First-principles data

When In4Cd3 (R-3m, No. 166) is calculated with PBEsol (remark: doubtful: it relaxed to a cell whose proportions differ from the given one's by over 8%), the density of electronic states g(E) within roughly 0.2 eV on either side of the Fermi level is 0.413 states/eV per atom.

We ran HSE06+D3(BJ) on NbSn2Se6 (C2/m) (at 1 GPa) and found that its density of electronic states g(E) within roughly 0.2 eV on either side of the Fermi level is 0.117 states/eV per atom.

When Sr2Ti2As2OF2 (I4/mmm, No. 139) is calculated with PBEsol, the density of electronic states g(E) within roughly 0.2 eV on either side of the Fermi level is 0.415 states/eV per atom.

We ran PBEsol on Pb2CdSeTe2 (I4/mmm, No. 139) and found that its density of electronic states g(E) within roughly 0.2 eV on either side of the Fermi level is 0.128 states/eV per atom.

We ran LDA (VWN)+SOC on ZrMo3 (Fm-3m, No. 225) (using the TiMo3 cell parameters) and found that its density of electronic states g(E) within roughly 0.2 eV on either side of the Fermi level is 0.735 states/eV per atom and its mean Fermi velocity ⟨vF⟩ is 6.572 10⁵ m/s.

When ordered CoSi0.5Ge0.5 (Cm, No. 8) ([001] axis strained by +1.6%, remaining dimensions unchanged) is calculated with PBEsol, the density of electronic states g(E) within roughly 0.2 eV on either side of the Fermi level is 0.544 states/eV per atom, the energy relative to the unstrained structure is 3.429 meV atom⁻¹ and the uniaxial normal stress (compression negative) is 5.633 GPa.

When GaMnRh2 (P4/mmm, No. 123) is calculated with MVS, the density of electronic states g(E) within roughly 0.2 eV on either side of the Fermi level is 0.481 states/eV per atom, the spin polarisation near the Fermi level is 45.41 % and the largest on-site spin moment is 3.834 Bohr magnetons.

When CaInF6 (Fm-3m) (+1.5% biaxial strain in the (001) plane) is calculated with BEEF-vdW (remark: doubtful: the average over energy may be far from the value at the Fermi level itself, and can even change the other way), the density of electronic states g(E) within roughly 0.2 eV on either side of the Fermi level is 1.742 states/eV per atom.